optB88-vdW//rev-vdW-DF2 predicts that Me-amd ligand loss from AlH2(Me-amd)* to give AlH2* and Me-amd* on RuAl(110) with Al/Ru termination (Me-amd: N,N'-dimethylacetamidinate) (remark: the same calculation in rev-vdW-DF2 missed its lab check; only an estimate, as no saddle converged; further bonds break past the saddle) has an E_a from the adsorbed reactant of 1.72 eV and an apparent activation energy relative to the gas-phase reactant of -2.10 eV. r2SCAN+rVV10 gives one Mn atom on free-standing intact monolayer h-BN under 6% biaxial tension (adsorbed state, 72-atom supercell of the sheet) a highest occupied level relative to vacuum on the atom side of -4.43 eV and an E_LUMO − E_vac (atom side) of -2.67 eV. r2SCAN meta-GGA gives an O atom (neighbours Ga at 1.92 Å (which has 4 O), Ga at 1.99 Å (5 O), In at 2.29 Å (5 O), In at 2.49 Å (5 O); 2.53 Å from the defect) at an O vacancy (charge +2; the missing O was bonded to 2 In and 2 Ga; nearest metals Ga at 2.1 Å, In at 2.3 Å, Ga at 2.4 Å, In at 2.7 Å and Ga at 3.3 Å) in amorphous In-Ga-Zn oxide (In:Ga:Zn = 2:3:1) (remark: such values missed their lab check; a learned potential made the glass) a ¹⁷O NMR quadrupolar coupling parameter C_Q of -2.56 MHz and a quadrupole asymmetry parameter η of 0.44. LC-ωPBE predicts that a Si dangling bond (backed by two Si and one Ge, a centre of the Pb family) near the interface of SiO2 on Si0.75Ge0.25(001) strained to Si (0.9 Å into the Si0.75Ge0.25 from interface 1, total charge 0, reaction: Si• + HF → Si-F + H) (remark: one path at one site in one model; not checked against measurements) has an energy of the separated products relative to the separated reactants of 0.16 eV. r2SCAN+rVV10 on rev-vdW-DF2 geometries predicts that an ordered monolayer of the phosphonic acid C12H27O3P (R-PO(OH)2 → RPO3H* + H*, R = dodecyl, H* on a surface anion) on bare tetragonal SrTiO3(001), TiO2-ended (2.2 molecules per nm², 2 per cell) (remark: this kind of calculation missed its lab check; such changes were mostly too negative) has a work function shift ΔΦ on coating (vacuum-level step, excluding band bending) of -0.62 eV. r2SCAN on HSE06 geometries predicts that the Si-vacancy pair (SiAl–VN) in wurtzite aluminum nitride in P63mc (charge -1, spin 1/2, about Cs symmetry, nucleus: Al with 3 N at 2.00 to 2.01 Å, with the most spin) (remark: the isotropic part lacks core polarization) has an isotropic hyperfine parameter a for ²⁷Al of 86.9 MHz and a ²⁷Al anisotropic hyperfine constant b (A∥ = a + 2b) of 11.9 MHz. r2SCAN meta-GGA predicts that Au substituting for Mg (AuMg) in periclase (magnesium oxide) (overall spin moment 1 μB when the defect charge is 0, 0 μB when it is -1) (remark: this method missed its lab check) has an acceptor ionization energy (0/-) of 2.77 eV and a (0/-) thermodynamic transition level below the conduction band edge of 2.92 eV. HSE06 at r2SCAN's lattice gives the F-Si pair (FO–SiIn) in bixbyite indium oxide in Ia-3 (charge +2, C1 symmetry, local vibrational mode: the 2nd highest of 5) (remark: its lab check passed, but had no case like this) a ν_harm of 770 cm-1. r2SCAN meta-GGA gives an O atom (bonded to 2 In and 1 Ga; 3.78 Å from the defect) at an O vacancy (charge +2; the missing O was bonded to 3 In and 1 Ga; nearest metals In at 2.3 Å, Ga at 2.4 Å, In at 2.6 Å, In at 2.8 Å and In at 3.8 Å) in amorphous indium-gallium oxide (1:1 In:Ga) (remark: not checked against measurements; a learned potential made the glass; without the cell's charged background, about 0.2 eV higher per unit of positive charge; with the core hole its sign may differ) an O 1s BE shift (initial state only) vs. mean O BE of the defect-free film of 0.24 eV and an initial-state O 1s core-level binding energy shift relative to the same atom in the defect-free structure of 0.14 eV. r2SCAN on HSE06 geometries gives B on N's site next to O on N's site in h-BN in P63/mmc (at the measured lattice, charge 0, spin 1/2, about C1 symmetry, nucleus: O with 3 B at 1.44 to 1.53 Å, part of the defect, 2.62 Å from the atom with the most spin) (remark: in a test radical the isotropic part was over 25% off the all-electron value) an a_iso(¹⁷O) of -2.00 MHz and a ¹⁷O dipolar hyperfine coupling T (A∥ = a_iso + 2T) of -1.36 MHz. HSE06 hybrid DFT predicts that an extra H atom placed interstitially in amorphous In-Ga-Sn-Zn oxide with In:Ga:Sn:Zn = 2:1:1:2 (remark: a learned potential made the glass; not checked against measurements; only 9 of 18 sites gave a value; in r2SCAN it would probably ionise first at some sites; a larger cell would probably lower r2SCAN's barrier at most sites) has a site-to-site spread (SD) of the lowest single-jump barrier, metal-site H to OH, q = -1 of 0.37 eV. r2SCAN meta-GGA predicts that interstitial Ge at the 30° Shockley partial in Si in Fd-3m (Burgers vector 1/6⟨112⟩, line along ⟨110⟩, glide plane (111), core structure: glide set, with its core atoms paired along the line, one defect per 15.4 Å of line) (remark: this method missed its lab check) has a binding energy to the dislocation (positive = attractive) for a mid-gap Fermi level, charge state 0 at the core and +2 in the bulk of 1.75 eV, a dislocation binding energy of the defect with charge +1, positive if attractive of 1.71 eV and a dislocation binding energy of the defect with charge 0, positive if attractive of 1.81 eV.